DFT results

CdCu2Si2P4 (space group I-4, No. 82) / r²SCAN+rVV10 / formation energy -0.05 eV atom⁻¹